DFT results

RPBE//rev-vdW-DF2 gives *AlBr<sub>2</sub> → *AlBr + *Br over Mo(111) (remark: this method puts whole depositions too far uphill) a Δ<sub>r</sub>E for separately adsorbed species of -0.39 eV. rev-vdW-DF2 predicts that the reaction CH3NC(CH3)O* → CH3C(O)NCH2* + H* on Ru(0001) (remark: not checked against measurements) has a Δ<sub>r</sub>E for separately adsorbed species of -0.33 eV.